DFT results

| formula | space group | functional | bulk modulus B0 [GPa] |
|---|---|---|---|
| MgP2 | Pna21 | DFT (PBEsol) | 56 |